We ran r²SCAN+rVV10 on the reaction P=O + HCl → P(Cl)-OH of one molecule with one P=O bond in BPSG oxide with atomic ratios B/Si = 3/14 and P/Si = 2/14 (simulation cell Si28B6P4O75) (at one 1.46 Å bond picked as typical, with the attacked P bonded to 4 O, and the double bond's O to 1 P, before the molecule comes) (remark: the glass is a bond-switching model) and found that its q_Bader(attacked P) is 3.76 e and its q_Bader(double-bond O) is -1.47 e.